Calculated properties

PbScAuSe3 (P21/m, no. 11) by DFT-r2SCAN => heat of formation -0.99 eV per atom
Cu5RuAl6 (Cmmm, no. 65) by DFT-HSE06 => heat of formation -0.36 eV per atom
LaPbBi2 (P4/mmm, no. 123) by DFT-HSE06 => heat of formation -0.62 eV per atom
Ti8NiCd3 (P4/mmm, no. 123) by r²SCAN+rVV10 => heat of formation -0.14 eV per atom
Hf2TaGe6 (C222, no. 21) by r²SCAN+SOC (remark: doubtful: it includes the strain energy of another functional's geometry) => heat of formation -0.35 eV per atom
Mg4PbSiO8 (P3m1, no. 156) by DFT-PBEsol => heat of formation -2.28 eV per atom
Fe4CoGa5 (P4/mmm, no. 123) by SevenNet-l3i5 (machine-learned potential) => heat of formation -0.18 eV per atom
TiPt2S2Se4 (P-3m1, no. 164) by vdW-DF3-opt2 (remark: doubtful: it includes the strain energy of another functional's geometry) => heat of formation -0.70 eV per atom
RbCu2Zn2As3 (P-4m2, no. 115) by PET-OMat-S (machine-learned potential) => heat of formation -0.17 eV per atom
CsCl-type indium monoselenide by PET-MAD-S 1.6 (machine-learned potential) => heat of formation -0.21 eV per atom [lab value: InSe (phase not stated): formation enthalpy -28 kcal/mol, or -0.607 eV/atom (298 K)]
LiTlO (C2/m, no. 12) by DFT (LDA) (remark: doubtful: it includes the strain energy of another functional's geometry) => heat of formation -1.34 eV per atom
CaLiSeF (P4/nmm) by RPA@r²SCAN (remark: doubtful: it includes the strain energy of another functional's geometry) => heat of formation -2.66 eV per atom
Pb4GeSe2Te3 (I4mm, no. 107) by DFT-HSE06 => heat of formation -0.40 eV per atom
Al2GaP2As (I4mm, no. 107) by OFR2 => heat of formation -0.22 eV per atom
ZrIr3B (Pm-3m, no. 221) by PET-OMat-S (machine-learned potential) => heat of formation -0.57 eV per atom
Au2ScInS4 (P2221) by MACE-MPA-0 (machine-learned potential) => heat of formation -0.63 eV per atom